| Compound | System | Theory | Remark | Integrated s spin density within the atom's PAW sphere [electrons] | p-orbital spin population in the atom's PAW sphere [electrons] | net spin of d character in the atom's projector augmented-wave sphere [electrons] |
|---|---|---|---|---|---|---|
| amorphous InGaZnO4 (cooled at 3 K/ps) | Zn atom (neighbours O at 1.88, 1.96 and 1.97 Å; nearest metal Zn at 2.87 Å; 2.32 Å from the defect) at an O vacancy with one H 4.1 Å away (charge 0; as H on metal; the missing O was bonded to 1 In, 1 Ga and 1 Zn; the metals nearest to the vacant site are In at 2.2 Å, Zn at 2.3 Å, In at 2.5 Å, Zn at 2.5 Å and Zn at 3.2 Å) | LAK on r2SCAN geometries | a learned potential made the glass; the structure isn't a minimum in HSE06; it may ionize in a larger cell; this form is never the stable one in HSE06 | 0.008 | 0.006 | 0.008 |